## spinel cadmium indate
PBEsol results
lowest q = 0 optical phonon frequency ν_opt (minus sign if imaginary): 82.33 1/cm
birefringence Δn (ne − no): 0.000